[HSE] tetragonal Ba2AgCuTe2F2 (P-4m2), under 1 GPa pressure: computed minimum direct band gap = 2.374 eV
[DD-r²SCANH] rhombohedral FrKI2 (R-3m), (0001) in-plane biaxial strain of +1.5%: computed minimum direct band gap = 6.121 eV
[GGA-PBEsol] monoclinic ZnWO4, uniaxial ε_[010] = +2%, ε_⊥ = 0: computed minimum direct band gap = 2.876 eV
[HSE] rhombohedral BaCO3 (R32): computed minimum direct band gap = 5.979 eV
[HSE] orthorhombic MgCaO2 (Pmmn): computed minimum direct band gap = 5.908 eV
[GGA-PBEsol] trigonal Al6P3As2Sb (P3m1), constrained to the Ga6P3As2Sb lattice: computed minimum direct band gap = 0.431 eV
[GGA-PBEsol] trigonal Ba2SrSb2 (P-3m1): computed minimum direct band gap = 0.584 eV
[CAM-B3LYP] GaAl2B2P5 (R3m), on the lattice of GaAl2B2As5: computed minimum direct band gap = 4.283 eV
[HSE] orthorhombic Ga2Al3P3As2 (Imm2): computed minimum direct band gap = 2.253 eV
[HSE] hexagonal CaCuP (P6_3/mmc) (remark: doubtful): computed minimum direct band gap = 1.382 eV
[LDA] BaLaCuS3 (Cmcm): computed minimum direct band gap = 1.513 eV
[DD-r²SCANH] rhombohedral SnZrCl6 (R-3), uniaxial ε_[0001] = +1.6%, ε_⊥ = 0: computed minimum direct band gap = 4.278 eV
[r²SCAN] MgP4 (P21/c), at 5 GPa: computed minimum direct band gap = 0.691 eV
[HSE] rhombohedral CsHF2 (R-3m): computed minimum direct band gap = 8.304 eV
[LDA] rhombohedral Sn3PtS7Te (R3m): computed minimum direct band gap = 0.309 eV
[HSE] rhombohedral Mg2Ge3S3Se2 (R-3m): computed minimum direct band gap = 1.152 eV
[WC] CeSnO4 (P4/mmm), -1.5% biaxial strain in the (001) plane: computed minimum direct band gap = 1.279 eV
[HSE] tetragonal zircon BiVO4, (001) in-plane biaxial strain of -1.6%: computed minimum direct band gap = 3.563 eV
[r²SCANh] monoclinic SnSi3 (Cm), (001) in-plane biaxial strain of -1.5%: computed minimum direct band gap = 1.224 eV
[HSE] monoclinic In2Al3GaAs4P2 (Cm), under 4 GPa pressure: computed minimum direct band gap = 1.561 eV
[CAM-B3LYP] GaAlSb2 (R3m): computed minimum direct band gap = 3.209 eV
[SCAN0] tetragonal ZrSiO4 (I-4m2): computed minimum direct band gap = 5.957 eV
[GGA-PBEsol] GaAl4As2Bi3 (I-4m2), on the lattice of GaAl4As2Sb3: computed minimum direct band gap = 0.237 eV
[HSE] trigonal Ga2AlPAs2 (P3m1), under 8 GPa pressure: computed minimum direct band gap = 2.559 eV
[DSH+SOC] rhombohedral Pb3MgSe2Te2 (R3m), +2% biaxial (10-10) strain at constant perpendicular cell length: computed minimum direct band gap = 0.746 eV
[DD-RSH-CAM] Na2PbCl4 (Cmmm): computed minimum direct band gap = 6.339 eV
[HSE] rhombohedral Ga4AlBN6 (R3), under 8 GPa pressure: computed minimum direct band gap = 4.358 eV
[DD-r²SCANH] MgO (Fm-3m): computed minimum direct band gap = 8.622 eV; vs measured: band gap 7.8 eV (rock-salt, approximate)
[r²SCAN] AgIn3P2Se2 (P-4m2): computed minimum direct band gap = 0.434 eV
[GGA-PBEsol] orthorhombic CsCdCuSe2 (Cmme), constrained to the CsMgCuSe2 lattice: computed minimum direct band gap = 1.888 eV
[HSE] tetragonal InB3As2Sb2 (P-4m2), constrained to the InB3P2Sb2 lattice: computed minimum direct band gap = 0.510 eV
[HSE] tetragonal Rb2HgSiSe4 (I-42m), constrained to the K2HgSiSe4 lattice: computed minimum direct band gap = 2.951 eV